First-principles data

- amorphous multicomponent oxide with In, Ga and Zn cations in a mole ratio of 2:1:2, Ga atom (neighbours O at 1.89, 1.92, 1.92 and 1.98 Å; H at 1.75 Å; nearest metal Ga at 2.98 Å; 1.75 Å from the defect) at interstitial H (charge -1; as H on metal; nearest metals Ga at 1.7 Å, In at 1.8 Å, Zn at 3.0 Å, In at 3.0 Å and Zn at 3.1 Å): r2SCAN (remark: such values missed their lab check; a learned potential made the glass; usually not the lowest form at this charge; includes a lasting rearrangement of the glass) ⁷¹Ga NMR quadrupolar coupling parameter C_Q 16.8 MHz, asymmetry parameter of the nuclear quadrupole interaction 0.14
- amorphous oxide of Ga and Zn in the atomic ratio 5:1, Ga atom (bonded to 4 O at 1.83 to 1.90 Å) (the higher in coupling of 2 such), defect-free quenched configuration #3: LAK on r²SCAN geometries (remark: such values missed their lab check; a learned potential made the glass) ⁷¹Ga NMR quadrupolar coupling parameter C_Q 19.2 MHz
- amorphous In-Ga oxide (In:Ga = 3:1), Ga atom (bonded to 4 O at 1.82 to 1.89 Å) (the higher in coupling of 2 such), defect-free, quenched sample 6: r²SCAN with semicore states (remark: such values missed their lab check; a learned potential made the glass; the sign means little, as η is near 1) ⁷¹Ga NMR quadrupolar coupling parameter C_Q 27.5 MHz
- amorphous oxide of In and Ga in the atomic ratio 1:2, Ga atom (bonded to 4 O at 1.79 to 1.92 Å), defect-free quenched configuration #5: LAK on r²SCAN geometries (remark: such values missed their lab check; a learned potential made the glass) ⁷¹Ga NMR quadrupolar coupling parameter C_Q 21.3 MHz
- amorphous oxide of Ga and Zn in the atomic ratio 1:1, Ga atom (bonded to 4 O at 1.81 to 1.97 Å), defect-free quenched configuration #8: r²SCAN with semicore states (remark: such values missed their lab check; a learned potential made the glass) ⁷¹Ga NMR quadrupolar coupling parameter C_Q -22.3 MHz
- Ga2O3 with an amorphous structure, Ga atom (bonded to 4 O at 1.83 to 1.96 Å), defect-free quenched configuration #7: r²SCAN with semicore states (remark: such values missed their lab check; a learned potential made the glass) ⁷¹Ga NMR quadrupolar coupling parameter C_Q 25.6 MHz
- amorphous In-Ga-Zn oxide (In:Ga:Zn = 1:3:6), Ga atom (bonded to 3 O; to 4 O without the defect; 1.26 Å from the defect) at an O vacancy with one H 4.0 Å away (charge -1; as H on metal; the missing O was bonded to 2 Ga and 2 Zn; the metals nearest to the vacant site are Ga at 1.3 Å, Zn at 1.8 Å, Zn at 2.0 Å, Zn at 3.1 Å and Ga at 3.6 Å): r2SCAN (remark: such values missed their lab check; a learned potential made the glass; metals trap two of the electrons, and in HSE06 such forms are almost never as stable as charge +1; includes a lasting rearrangement of the glass) ⁷¹Ga NMR quadrupolar coupling parameter C_Q -31.0 MHz, asymmetry parameter of the nuclear quadrupole interaction 0.41
- amorphous In-Ga-Zn oxide (In:Ga:Zn = 1:1:4), Ga atom (bonded to 4 O at 1.83 to 1.87 Å), defect-free, quenched sample 5: r²SCAN with semicore states (remark: such values missed their lab check; a learned potential made the glass) ⁷¹Ga NMR quadrupolar coupling parameter C_Q 8.8 MHz
- amorphous In-Ga-Zn oxide (In:Ga:Zn = 4:1:1), Ga atom (bonded to 4 O at 1.84 to 1.88 Å), defect-free, quenched sample 7: LAK on r²SCAN geometries (remark: such values missed their lab check; a learned potential made the glass) ⁷¹Ga NMR quadrupolar coupling parameter C_Q 12.3 MHz
- amorphous In-Ga-Zn oxide (In:Ga:Zn = 3:2:1), Ga atom (neighbours O at 1.85, 1.85, 1.86 and 1.89 Å; nearest metal Ga at 3.21 Å; 2.63 Å from the defect) at interstitial H (charge +1; as a hydroxyl; nearest metals Zn at 2.4 Å, In at 2.5 Å, Zn at 2.5 Å, Ga at 2.6 Å and Zn at 2.7 Å): r2SCAN (remark: such values missed their lab check; a learned potential made the glass) ⁷¹Ga NMR quadrupolar coupling parameter C_Q 12.3 MHz, asymmetry parameter of the nuclear quadrupole interaction 0.28
- amorphous oxide of In and Ga in the atomic ratio 1:1, Ga atom (bonded to 4 O; 3.66 Å from the defect) at interstitial H (charge +1; as a hydroxyl; nearest metals Ga at 2.3 Å, Ga at 2.4 Å, Ga at 2.7 Å, Ga at 2.8 Å and In at 2.9 Å): r2SCAN (remark: such values missed their lab check; a learned potential made the glass; the sign means little, as η is near 1) ⁷¹Ga NMR quadrupolar coupling parameter C_Q -16.7 MHz, asymmetry parameter of the nuclear quadrupole interaction 0.91
- amorphous multicomponent oxide with In, Ga and Zn cations in a mole ratio of 1:4:1, Ga atom (bonded to 4 O; 3.30 Å from the defect) at an O vacancy holding one H (charge -1; as H on metal; the missing O was bonded to 3 Ga; nearest metals Ga at 1.5 Å, Ga at 2.1 Å, Ga at 2.4 Å, Ga at 3.7 Å and Ga at 3.8 Å): HSE06 on r²SCAN geometries (remark: such values missed their lab check; a learned potential made the glass; metals trap two of the electrons, and in HSE06 such forms are almost never as stable as charge +1) ⁷¹Ga NMR quadrupolar coupling parameter C_Q 27.8 MHz
- amorphous multicomponent oxide with In, Ga and Zn cations in a mole ratio of 2:1:1, Ga atom (bonded to 4 O; 3.32 Å from the defect) at an O vacancy with one H 3.7 Å away (charge -1; as H on metal; the missing O was bonded to 1 In, 1 Ga and 1 Zn; the metals nearest to the vacant site are In at 2.2 Å, In at 2.6 Å, Ga at 3.3 Å, Zn at 3.6 Å and Ga at 3.8 Å): HSE06 on r²SCAN geometries (remark: such values missed their lab check; a learned potential made the glass; it may ionize in a larger cell; metals trap two of the electrons, and in HSE06 such forms are almost never as stable as charge +1; includes a lasting rearrangement of the glass) ⁷¹Ga NMR quadrupolar coupling parameter C_Q -20.5 MHz
- amorphous multicomponent oxide with In, Ga and Zn cations in a mole ratio of 3:1:1, Ga atom (bonded to 4 O at 1.82 to 1.89 Å) (the lower in coupling of 2 such), defect-free quenched configuration #8: r²SCAN with semicore states (remark: such values missed their lab check; a learned potential made the glass) ⁷¹Ga NMR quadrupolar coupling parameter C_Q -20.3 MHz
- amorphous multicomponent oxide with In, Ga and Zn cations in a mole ratio of 1:3:2, Ga atom (with a share of the trapped electrons; neighbours O at 1.86, 1.87 and 1.89 Å; nearest metal In at 2.54 Å; 3.36 Å from the defect) at interstitial H (charge -1; as a hydroxyl; nearest metals Ga at 2.4 Å, Ga at 2.7 Å, Ga at 2.7 Å, In at 2.7 Å and In at 2.8 Å): HSE06 on r²SCAN geometries (remark: such values missed their lab check; a learned potential made the glass; metals trap two of the electrons, and in HSE06 such forms are almost never as stable as charge +1) ⁷¹Ga NMR quadrupolar coupling parameter C_Q -14.3 MHz, asymmetry parameter of the nuclear quadrupole interaction 0.68
- amorphous multicomponent oxide with In, Ga and Zn cations in a mole ratio of 1:2:1, Ga atom (bonded to 4 O; 3.30 Å from the defect) at an O vacancy holding two H (charge 0; as two H on metals; the missing O was bonded to 1 In, 1 Ga and 1 Zn; nearest metals Zn at 1.8 Å, Ga at 2.1 Å, In at 2.6 Å, Ga at 3.1 Å and Ga at 3.2 Å): r2SCAN (remark: such values missed their lab check; a learned potential made the glass) ⁷¹Ga NMR quadrupolar coupling parameter C_Q 9.4 MHz, asymmetry parameter of the nuclear quadrupole interaction 0.83
- amorphous oxide of Ga and Zn in the atomic ratio 2:1, Ga atom (bonded to 4 O; 3.57 Å from the defect) at an O vacancy holding one H (charge +1; as H on metal; the missing O was bonded to 2 Ga and 1 Zn; nearest metals Ga at 1.7 Å, Zn at 1.8 Å, Ga at 3.0 Å, Zn at 3.3 Å and Ga at 3.5 Å): r2SCAN (remark: such values missed their lab check; a learned potential made the glass) ⁷¹Ga NMR quadrupolar coupling parameter C_Q -6.8 MHz, asymmetry parameter of the nuclear quadrupole interaction 0.69
- amorphous oxide of Ga and Zn in the atomic ratio 1:2, Ga atom (neighbours O at 1.74, 1.76 and 1.79 Å; nearest metal Zn at 3.02 Å; 2.45 Å from the defect) at an O vacancy (charge +2; the missing O was bonded to 1 Ga and 2 Zn; nearest metals Zn at 2.4 Å, Ga at 2.4 Å, Zn at 3.0 Å, Zn at 3.2 Å and Zn at 3.5 Å): HSE06 on r²SCAN geometries (remark: such values missed their lab check; a learned potential made the glass) ⁷¹Ga NMR quadrupolar coupling parameter C_Q 69.5 MHz, asymmetry parameter of the nuclear quadrupole interaction 0.24
- amorphous phase of InGaZnO4 (3 K/ps quench), Ga atom (neighbours O at 1.83, 1.86, 1.88 and 1.91 Å; nearest metal Ga at 2.84 Å; 2.13 Å from the defect) at an O vacancy (charge +2; the missing O was bonded to 1 Ga and 2 Zn; nearest metals Zn at 2.1 Å, Ga at 2.1 Å, Zn at 2.9 Å, In at 2.9 Å and Ga at 3.1 Å): HSE06 on r²SCAN geometries (remark: such values missed their lab check; a learned potential made the glass; includes a lasting rearrangement of the glass) ⁷¹Ga NMR quadrupolar coupling parameter C_Q 31.3 MHz, asymmetry parameter of the nuclear quadrupole interaction 0.43
- amorphous oxide of In and Ga in the atomic ratio 1:5, Ga atom (bonded to 4 O; to 5 O without the defect; 2.77 Å from the defect) at interstitial H (charge +1; as a hydroxyl; nearest metals Ga at 2.3 Å, Ga at 2.6 Å, Ga at 2.8 Å, Ga at 2.8 Å and Ga at 2.8 Å): r2SCAN (remark: such values missed their lab check; a learned potential made the glass) ⁷¹Ga NMR quadrupolar coupling parameter C_Q 11.9 MHz, asymmetry parameter of the nuclear quadrupole interaction 0.88
- amorphous oxide of In and Ga in the atomic ratio 2:1, Ga atom (bonded to 4 O at 1.83 to 1.85 Å), defect-free quenched configuration #4: LAK on r²SCAN geometries (remark: such values missed their lab check; a learned potential made the glass) ⁷¹Ga NMR quadrupolar coupling parameter C_Q 13.9 MHz
- amorphous In-Ga-Zn oxide (In:Ga:Zn = 1:1:2), Ga atom (bonded to 5 O; to 4 O without the defect; 2.54 Å from the defect) at interstitial H (charge -1; as a hydroxyl; nearest metals Zn at 2.5 Å, Ga at 2.5 Å, Zn at 2.6 Å, Ga at 2.7 Å and Zn at 2.8 Å): r2SCAN (remark: such values missed their lab check; a learned potential made the glass; metals trap two of the electrons, and in HSE06 such forms are almost never as stable as charge +1; includes a lasting rearrangement of the glass) ⁷¹Ga NMR quadrupolar coupling parameter C_Q 9.3 MHz, asymmetry parameter of the nuclear quadrupole interaction 0.64
- amorphous In-Ga-Zn oxide (In:Ga:Zn = 2:3:1), Ga atom (bonded to 5 O; 3.92 Å from the defect) at an O vacancy with one H 2.9 Å away (charge -1; as H on metal; the missing O was bonded to 2 In and 2 Ga; the metals nearest to the vacant site are Zn at 0.9 Å, In at 2.2 Å, In at 2.4 Å, Ga at 2.6 Å and Zn at 3.4 Å): LAK on r²SCAN geometries (remark: such values missed their lab check; a learned potential made the glass; metals trap two of the electrons, and in HSE06 such forms are almost never as stable as charge +1) ⁷¹Ga NMR quadrupolar coupling parameter C_Q 15.4 MHz
- amorphous In-Ga-Zn oxide (In:Ga:Zn = 3:1:2), Ga atom (bonded to 4 O; 3.72 Å from the defect) at interstitial H (charge -1; as H on metal; nearest metals Zn at 1.6 Å, Zn at 1.8 Å, Zn at 3.0 Å, Zn at 3.6 Å and Ga at 3.7 Å): r2SCAN (remark: such values missed their lab check; a learned potential made the glass; usually not the lowest form at this charge; includes a lasting rearrangement of the glass) ⁷¹Ga NMR quadrupolar coupling parameter C_Q 24.4 MHz, asymmetry parameter of the nuclear quadrupole interaction 0.27